DFT results

Compound & System & Method & Remark & Result \\
\hline
Ge(GeH$_{3}$)(SiH$_{3}$)$_{2}$-H(aq) & reactant, before attack at the bond written as a dash & ωB97M-V/SMD//B3LYP-D4 & - & Ge-H Wiberg bond order (bond to the leaving group) 0.96; intrinsic atomic orbital charge on the central Ge -0.08 e; intrinsic atomic orbital charge on the leaving H -0.06 e; HOMO energy -9.432 eV; LUMO energy (may be a diffuse state) 1.057 eV \\
first transition state in the aqueous oxidation of the Ge-H bond of GeH(GeH3)(OH)-H (a cluster model of germanium) by H2O2 & 3 further explicit waters, etchant at 1 mol/L, multistep oxidation; at this point: Ge-O forms and 2 H transfers & ωB97M-V/SMD//B3LYP-D4 & - & Ge-H Wiberg bond order (bond to the leaving group) 0.92; intrinsic atomic orbital charge on the central Ge 0.67 e; intrinsic atomic orbital charge on the leaving H -0.13 e; Ge-O Wiberg bond order (forming bond) 0.33 \\
the transition state in the aqueous oxidation of the Ge-H bond of GeH2(GeH3)-H (a cluster model of germanium) by H2SO5 & 3 further explicit waters, etchant at 1 mol/L, its parts already together, one-step oxidation; at this point: Ge-O forms, H-O forms, Ge-H breaks, O-O breaks and H transfer & ωB97M-V/SMD//B3LYP-D4 & probably too high, as this functional overestimates saddles with a long O-O bond & Ge-H Wiberg bond order (bond to the leaving group) 0.69; intrinsic atomic orbital charge on the central Ge 0.32 e; intrinsic atomic orbital charge on the leaving H 0.00 e; Ge-O Wiberg bond order (forming bond) 0.10 \\